Computed values

r2SCAN+U predicts that Ni4O(PO4)2 (space group P21/c) (remark: the magnetic order is undecided) has a magnetic moment of 0.27 Bohr magnetons per atom.
r2SCAN gives Zn2SiO4 (space group I-42d) a crystallographic density D_x of 4.67 g cm⁻³, a ΔE vs. competing phases of 16 meV per atom and a cohesive energy E_c of 4.96 eV atom⁻¹. As measured, Zn2SiO4 (willemite, R-3) has a density of 4 g/cm³ (specific gravity of mineral).
r2SCAN gives K2Cu2Te5 (space group Cmcm) an elastic shear modulus of 15.1 GPa and a Young's modulus of 38 GPa.
r2SCAN+U+rVV10 predicts that Ba8Y4CuW3O24 (space group I4/mmm) has a magnetic moment of 0.00 Bohr magnetons per atom.
r2SCAN gives FeGaSn (space group Fddd) a mean atomic volume of 18.0 A^3/atom.
r2SCAN gives the (100) surface of γ′-Ni3Al (space group Pm-3m) a surface energy σ of 2.46 J/m^2.
r2SCAN predicts that LaCdTl (space group P63/mmc) has a maximum magnetic moment on an individual atom of 0.15 Bohr magnetons, a μ_0M_s of 0.04 T, an abs(P(E_F)) of 23 % and an energy gain of the FM state over the most stable alternative spin configuration of 6 meV per magnetic atom.
HSE06 gives CuCrSnSe4 (space group Imma) a computed direct gap E_g^dir of 0.55 eV. When CuCrSnSe4 (cubic, Fd-3m) is measured, the band gap is 0.5 eV.
r2SCAN+U predicts that CdCrO(PO4) (space group C2/c) has an elastic shear modulus of 62 GPa and a Young's modulus of 160 GPa.
r2SCAN+U predicts that Cu5O2(AsO4)2 (space group P-1) has an elastic shear modulus of 45 GPa and a Young's modulus of 115 GPa.
r2SCAN gives tetragonal Ruddlesden–Popper Ca3Mn2O7 a magnetic moment of 0.00 Bohr magnetons per atom.
r2SCAN+rVV10 predicts that BaCa2As2 (space group P-3m1) has a magnetic moment of 0.00 Bohr magnetons per atom.
r2SCAN gives Fe13Zn3 (space group Amm2) a mean atomic volume of 12.1 A^3/atom.
r2SCAN gives ZnTeO4 (space group F-43m) a bulk modulus B_0 of 65 GPa.
HSE06 predicts that BaSn2Cl6 (space group C2/m) has a computed band gap of 3.98 eV.
PBEsol predicts that the (100) surface plane of CoSn (space group P213) (without spin polarization) has a surface energy σ of 1.19 J/m^2.
r2SCAN gives the (110) surface of La3SnSi (space group Cmmm) a surface energy σ of 0.90 J/m^2.
r2SCAN gives Ni3In2S2 (space group R-3m) a bulk modulus B_0 of 87 GPa.
r2SCAN gives TlCuMnS2 (space group I-4m2) an elastic shear modulus of 17 GPa and a Young's modulus of 46 GPa.
r2SCAN gives RuAl12 (space group Im-3) a computed band gap of 0.00 eV.
HSE06 predicts that BaSi2O2N2 (space group Pbcn) has a computed direct gap E_g^dir of 4.46 eV.
r2SCAN predicts that the (201) surface plane of L10-ordered MnGa has a surface energy σ of 1.39 J/m^2.
r2SCAN+U gives LiCuPO4 (space group I-4) an elastic shear modulus of 31 GPa and a Young's modulus of 81 GPa.
r2SCAN+rVV10 gives the (11-20) surface of AgTaF6 (space group R-3) (remark: perhaps lowered by a distortion) a surface energy σ of 0.26 J/m^2.